Σ13 (320)[001] symmetric tilt grain boundary in rock-salt TiN by DFT (PBEsol) (remark: not checked against measurements) → grain boundary energy per unit area 2.161 J m-2
gaseous WF2Cl⁻, anion of: chlorodifluorotungsten by ωB97M-V//ωB97X-D3(BJ) → spin multiplicity of the lowest electronic state 3
amorphous SiO$_2$ with 4.1 OH/nm², tricarbonyl(cycloheptatriene)molybdenum adsorbed on a full inhibitor layer of butylphosphonic acid (bound by BuPO3H2 + OH* → PC4H10O3* + H2O; 3.4 per nm²), 1.45 nm² cell, gas at 10 Pa by transition-state theory on ωB97M-V//r2SCAN+rVV10 (remark: not checked against measurements; one patch of a glass that a learned potential made; the slab has a lower form; with estimated vibrations) → log10 of the equilibrium fractional coverage by the intact molecule at 250 °C, ignoring reactions -8.0
gaseous Ti(OH)3, name: trihydroxotitanium by B2GP-PLYP-D3(BJ)//ωB97X-D3(BJ) (remark: not checked against measurements) → ionisation energy (vertical) 7.52 eV, adiabatic ionisation energy 7.28 eV, adiabatic electron affinity EA_ad 0.18 eV, vertical detachment energy of the anion 0.93 eV
hydroxylated α-Al$_2$O$_3$(0001) with 15.3 bridging OH/nm², reaction O-H* + Hf(OtBu)4 → O-Hf(OtBu)3* + tBuOH (first ligand exchange), 1.37 nm² cell by r2SCAN+rVV10 (remark: crowded by its periodic images) → q$_B$(reacting Hf, TS) 2.69 e
antipolar orthorhombic (Pbca) Hf0.5Zr0.5O2 with Al on 6.25% of the cation sites, compensating vacancies on 1.56% of the O sites and uncompensated vacancies on 3.12% of the O sites, stress-free, one quasi-random Hf15Zr15Al2O61 cell by DFT (PBEsol) (remark: not checked against measurements) → shortest edge length of the pseudo-cubic unit cell 4.993 Å, second-longest pseudocubic lattice parameter 5.033 Å, longest pseudocubic lattice constant 5.190 Å
silicon–oxygen bond hydrolysis by H2O(l) in hydrogen silsesquioxane modeled as the SiH(OH)$_2$–OSiH$_3$ cluster, 3 further explicit waters, in pure water, associative path by ωB97M-V/C-PCM//B3LYP-D4 (remark: this method missed its lab check; in ωB97M-V/SMD it lies below a neighboring minimum, so is no barrier from that side) → ΔG‡(TS1) relative to separated reactants (Si–O formation + 2 H transfers, 25 °C) 88.2 kJ mol⁻¹, ΔG‡ of the second TS (Si–O scission with H transfer, 25 °C) measured from the separated reactants 79.3 kJ mol⁻¹
gaseous NbI3, name: niobium triiodide by r2SCAN-D4//ωB97X-D3(BJ) (remark: the singlet is spin-contaminated, so the true gap is probably about twice this) → E(singlet) − E(triplet) 0.23 eV
gaseous AlF(NH2)2, name: diamidofluoroaluminium by CCSD(T)//ωB97X-D3(BJ) (remark: not checked against measurements) → adiabatic ionisation energy 9.58 eV
amorphous Ta$_2$O$_5$ with 4.7 OH/nm², reaction O-H* + MoO2(acac)2 → O-MoO2(acac)* + Hacac (MoO2(acac)2 = bis(acetylacetonato)dioxomolybdenum), 1.27 nm² cell, gas at 10 Pa by transition-state theory on HSE06-D3(BJ)//r2SCAN+rVV10 (remark: not checked against measurements; one patch of a glass that a learned potential made; the slab has a lower form) → activation energy from the local Arrhenius slope for gaseous product desorption at 250 °C 1.02 eV, log10 of the first-order rate constant for desorption of the gaseous product in s⁻¹ at 250 °C 8.7
adlayer of iPr-dad on Al/Co-terminated CoAl(110), 1.6 nm² cell, iPr-dad: 1,4-diisopropyl-1,4-diazabutadiene by RPBE//rev-vdW-DF2 (remark: not checked against measurements; a forced packing, past saturation) → average binding energy per adsorbate at 2.5 per nm², with negative meaning bound 1.35 eV
adsorbed NH$_3$ on Mo(110) (cyclopentadienyl precoverage 2.3 nm⁻²), 1.75 nm² cell by optB88-vdW//rev-vdW-DF2 (remark: the same calculation in rev-vdW-DF2 missed its lab check on clean surfaces) → adsorption energy ΔE$_{ads}$ (exothermic negative) -0.89 eV
an isolated pair of neutral Co and Os atoms, lowest electronic state found, relative to the separate atoms by scalar-relativistic MP2 (remark: not checked against measurements; lacks spin-orbit coupling, which matters here; less sure, as one determinant describes the pair poorly; far from CCSD(T), as second order isn't enough) → V(r = 1.6 Å) 0.837 eV
bare W(110), reaction Hf(OtBu)4 → Hf(OtBu)3* + OtBu* (Hf(OtBu)4 = tetrakis(tert-butoxo)hafnium) at a full inhibitor layer of butanethiol (bound by BuSH → C4H9* + S* + ½ H2; 2.7 per nm²), less one molecule per cell,, 1.48 nm² cell by r2SCAN+rVV10 (remark: not checked against measurements; from a constrained structure, not a true saddle; the inhibitors move aside, over an unknown barrier) → transition-state energy relative to the separated reactants -0.08 eV, activation barrier from the adsorbed state 1.16 eV, shift of the transition-state energy by the inhibitor, inhibited less uninhibited surface, each at its best site 2.82 eV
H_i defect in amorphous In-Ga-Zn oxide, cation ratio In:Ga:Zn = 2:1:2, 161-atom sample no. 7 by HSE06 + transition-state theory with r2SCAN prefactors (remark: a learned potential made the glass; the activation energy is too high, to judge by measurements) → log10 of the defect diffusion coefficient in cm²/s for charge state +1 at 100 °C -19.5, log10 of the defect diffusion coefficient in cm²/s for charge state +1 at 200 °C -15.5, log10 of the defect diffusion coefficient in cm²/s for charge state +1 at 300 °C -12.9, log10 of the defect diffusion coefficient in cm²/s for charge state +1 at 400 °C -11.1
Si–Os pair (neutral atoms, isolated), lowest electronic state found, head-on collision, by centre-of-mass energy by scalar-relativistic LDA (remark: not checked against measurements; lacks spin-orbit coupling, which matters here) → internuclear separation at closest approach for E = 1 eV 1.604 Å, internuclear separation at closest approach for E = 3 eV 1.557 Å, internuclear separation at closest approach for E = 10 eV 1.443 Å, internuclear separation at closest approach for E = 30 eV 1.264 Å, internuclear separation at closest approach for E = 100 eV 1.023 Å